1. LaRh6Sn4 (P-6m2, no. 187): optB88-vdW electronic DOS in a window of about ±0.4 eV centered on the Fermi energy 0.497 states/eV per atom
2. Y2Cu6Al (P-3m1): PBEsol+SOC electronic DOS in a window of about ±0.4 eV centered on the Fermi energy 0.508 states/eV per atom
3. A15 Mo3Ge (Pm-3n, no. 223): SCAN electronic DOS in a window of about ±0.4 eV centered on the Fermi energy 0.469 states/eV per atom
4. Pd4NiAlP (P4/mmm, no. 123), Ni_{i}^{0} center, cell size N_atoms = 28: DFT (PBEsol) electronic DOS in a window of about ±0.4 eV centered on the Fermi energy 0.383 states/eV per atom
5. BaGa4 (I4/mmm), Ca substituting for Ba, 1 in 5: DFT (PBEsol) electronic DOS in a window of about ±0.4 eV centered on the Fermi energy 0.257 states/eV per atom
6. MgLa14Bi (P4/mmm), neutral La interstitial, 32-atom cell: r2SCAN+D3(BJ)+SOC electronic DOS in a window of about ±0.4 eV centered on the Fermi energy 1.247 states/eV per atom
7. Sr3Ni4Cu4 (I-42m, no. 121), Ca_{Sr} center, 1 of 9 replaced: r2SCAN meta-GGA (remark: doubtful: the average over energy may be far from the value at the Fermi level itself, and can even change the other way) electronic DOS in a window of about ±0.4 eV centered on the Fermi energy 0.726 states/eV per atom
8. Ta2NbWS8 (Pmm2, no. 25), V_{Ta}^{0} center (site 2 of 2), cell size N_atoms = 24: MS-B86bl electronic DOS in a window of about ±0.4 eV centered on the Fermi energy 0.489 states/eV per atom
9. In2Se (P63/mmc, no. 194), V_{In}^{0} center, cell size N_atoms = 24: r2SCAN+SOC electronic DOS in a window of about ±0.4 eV centered on the Fermi energy 0.214 states/eV per atom
10. Sc5Ge3 (P63/mcm, no. 193), Ag_{Sc} center (15-fold site), 1 of 20 replaced: r2SCAN+D3(BJ) electronic DOS in a window of about ±0.4 eV centered on the Fermi energy 0.575 states/eV per atom
11. Sr2PtPd3 (R-3m, no. 166), Ni_{Pt} center, 1 of 4 replaced: DFT-LDA electronic DOS in a window of about ±0.4 eV centered on the Fermi energy 0.523 states/eV per atom
12. SrMg9Pd3 (P-1, no. 2), V_{Pd}^{0} center (next to 8 Mg and 2 Pd), cell size N_atoms = 26: HSE06 hybrid DFT electronic DOS in a window of about ±0.4 eV centered on the Fermi energy 0.403 states/eV per atom
13. Zr4InN2 (Cmcm), Cd substituting for In, 1 in 4: HISS electronic DOS in a window of about ±0.4 eV centered on the Fermi energy 0.286 states/eV per atom
14. Ti2TaNbCo12 (P4/mmm, no. 123), Nb_{Ti}^{0} center, cell size N_atoms = 32: r2SCAN meta-GGA electronic DOS in a window of about ±0.4 eV centered on the Fermi energy 0.925 states/eV per atom
15. Hf5SnSb2 (C2/c, no. 15), Al_{Sn} center, 1 of 4 replaced: MS-PBEl electronic DOS in a window of about ±0.4 eV centered on the Fermi energy 0.669 states/eV per atom
16. PdGa4Al (I4/mcm): DFT (PBEsol) (remark: doubtful) electronic DOS in a window of about ±0.4 eV centered on the Fermi energy 0.263 states/eV per atom
17. C11b Cr2Al, Ni_{Al} center, dopant: Ni, 11.1%: GAM electronic DOS in a window of about ±0.4 eV centered on the Fermi energy 0.925 states/eV per atom
18. In4Ga3BSb8 (P3m1, no. 156): r2SCAN+rVV10 electronic DOS in a window of about ±0.4 eV centered on the Fermi energy 0.071 states/eV per atom
19. RuCo4Cu9 (P-6m2, no. 187), Rh_{Co} center (site 1 of 2), dopant: Rh, 25%: PBEsol+SOC electronic DOS in a window of about ±0.4 eV centered on the Fermi energy 0.861 states/eV per atom, total spin magnetic moment of the cell 4.768 μ_B, highest spin magnetic moment among all atomic sites 1.601 μ_B, maximum absolute local orbital moment 0.071 μ_B
20. In3Ga3AsSb5 (Cm, no. 8), In_{i}^{0} center, cell size N_atoms = 36: SCAN+rVV10 electronic DOS in a window of about ±0.4 eV centered on the Fermi energy 0.126 states/eV per atom
21. ordered W0.125Mo0.875 (P4/mmm, no. 123): mBEEF electronic DOS in a window of about ±0.4 eV centered on the Fermi energy 0.615 states/eV per atom
22. RuNi3Al4 (P4/mmm, no. 123), Pt_{Ni} center (next to 8 Al and 6 Ni), 1 of 12 replaced: DFT (PBEsol) electronic DOS in a window of about ±0.4 eV centered on the Fermi energy 0.438 states/eV per atom
23. Hf3TiC2S2 (P3m1): r2SCAN+SOC electronic DOS in a window of about ±0.4 eV centered on the Fermi energy 0.232 states/eV per atom
24. ZrTiSeTe3 (Pm), Fe substituting for Ti, 25% Fe: DFT-LDA electronic DOS in a window of about ±0.4 eV centered on the Fermi energy 0.548 states/eV per atom, spin polarisation in the vicinity of the Fermi level -9.77 %, total spin magnetic moment of the cell 2.64 μ_B, highest spin magnetic moment among all atomic sites 2.471 μ_B
25. NbWV2S8 (Imm2, no. 44), Cl_{S} center (site 2 of 4), 1 of 16 replaced: rVV10 electronic DOS in a window of about ±0.4 eV centered on the Fermi energy 0.523 states/eV per atom, spin polarisation in the vicinity of the Fermi level -11.62 %, total spin magnetic moment of the cell 2.322 μ_B, highest spin magnetic moment among all atomic sites 0.626 μ_B
26. Ca2Cu3O5 (Cmmm, no. 65), Ag_{Ca} center, 1 of 8 replaced: HSEsol electronic DOS in a window of about ±0.4 eV centered on the Fermi energy 0.205 states/eV per atom
27. IrPd5 (P-6m2, no. 187), Pt_{Pd} center (site 2 of 3), 1 of 45 replaced: HSE06 hybrid DFT electronic DOS in a window of about ±0.4 eV centered on the Fermi energy 1.272 states/eV per atom
28. Hf3Pd3Zn2 (P63/mcm, no. 193), Cd_{Pd} center, 1 of 12 replaced: r2SCAN meta-GGA electronic DOS in a window of about ±0.4 eV centered on the Fermi energy 0.563 states/eV per atom
29. Nb2GaC (R-3m, no. 166), In_{Ga} center, 1 of 7 replaced: HSE06 hybrid DFT electronic DOS in a window of about ±0.4 eV centered on the Fermi energy 0.375 states/eV per atom
30. SrPd2Ga (C2/m, no. 12): DFT (PBEsol) electronic DOS in a window of about ±0.4 eV centered on the Fermi energy 0.390 states/eV per atom
31. Ba6Ga5N (R-3c, no. 167), Sn_{Ga} center (4-fold site), 1 of 10 replaced: r2SCAN-L (remark: doubtful: the average over energy may be far from the value at the Fermi level itself, and can even change the other way) electronic DOS in a window of about ±0.4 eV centered on the Fermi energy 0.470 states/eV per atom
32. La3Sc2Ge3 (P63/mcm): HSE06 hybrid DFT electronic DOS in a window of about ±0.4 eV centered on the Fermi energy 0.797 states/eV per atom